Simulation summary

When Tl3LuCd4Zn6Mn2Sc2S18 (space group P-3m1) is calculated with PBEsol, on the structure from r2SCAN, the ε∞ (PBEsol) is 7.27.